rev-vdW-DF2 gives C22H12Se4 [P-1] a calculated smallest direct gap of 1.569 eV.
DFT-r2SCAN predicts that Pu4YCo3 [I4/mcm] (remark: doubtful) has a bulk modulus of 60 GPa.
PET-OMat-S (machine-learned potential) gives the gold germanide Au3Ge [Imm2] a bulk modulus of 81 GPa.
M06-SX gives the tin chromium selenide Sn2Cr3Se8 [C2/m] a net moment of 0.68 μB/atom.
rev-vdW-DF2 predicts that 1T-VTe2 [P-3m1] (+3% biaxial strain in the (0001) plane, other dimensions held) has a density of states within about 0.2 eV of the Fermi level of 0.885 states/eV per atom, a mean Fermi velocity of 1.930 10⁵ m/s, a spin polarisation near the Fermi level of 62.21 %, a largest spin moment on one atom of 1.237 μB, an orbital moment of the most magnetic element of -0.025 μB and an energy relative to the unstrained cell of 9.611 meV/atom.
DFT-PBEsol gives intermetallic VPtGa [Cmcm] a density of states within about 0.4 eV of the Fermi level of 0.877 states/eV per atom, a shear modulus (Hill average) of 51.91 GPa, a Young's modulus (Hill average) of 142.6 GPa, a largest spin moment on one atom of 1.281 μB, a Poisson's ratio (Hill average) of 0.373 and a longitudinal speed of sound in a polycrystal of 4.574 km/s.
DFT-r2SCAN predicts that intermetallic Co3Pd2 [P4/mmm] (at the lattice parameters of Co3Ni2) has a bulk modulus of 416 GPa.
DFT-PBEsol gives SnPb2SrTe3S [Pm] (uniaxial strain ∥ [100]: +2%) (remark: doubtful) a hole mass (harmonic mean over directions) of 0.129 m_e.
rVV10 predicts that C4H4O2 [P2_1] (at 1 gigapascals) (remark: doubtful: two programs disagree under rVV10) has a hole mass (harmonic mean over directions) of 3.013 m_e.
DFT-PBEsol gives the lithium gold chloride Li3AuCl4 [R3m] (remark: doubtful) a hole mass (harmonic mean over directions) of 3.418 m_e.
BLYP predicts that TiP (titanium monophosphide) [Fm-3m] (at the lattice parameters of ScP) has an elastic constant C44 of 47.66 GPa, a Poisson's ratio (Hill average) of 0.161, a longitudinal speed of sound in a polycrystal of 5.732 km/s, a transverse speed of sound in a polycrystal of 3.643 km/s and an elastic Debye temperature of 441.9 K.
DFT-r2SCAN predicts that intermetallic Y2Pt3PdAl2 [P3m1] (uniaxial strain ∥ [0001]: -0.5%) has a density of states within about 0.2 eV of the Fermi level of 0.508 states/eV per atom, an energy relative to the unstrained cell of 0.204 meV/atom and a uniaxial stress, positive in tension of -0.614 GPa.
RPA@r2SCAN predicts that VPtGeSi [P4mm] has an energy of formation of -0.27 eV/atom.
DFT-HSE06 gives Ca2ScSbO6 [Fm-3m] a calculated smallest direct gap of 5.593 eV.
DFT (LDA) predicts that the tungsten ruthenium nickel silicide W2RuNi2Si4 [P3m1] has a volume of 14.3 Å³/atom.
PET-OMat-S (machine-learned potential) gives Ti2MnNi2CoAl2 [P-4m2] a volume of 12.6 Å³/atom.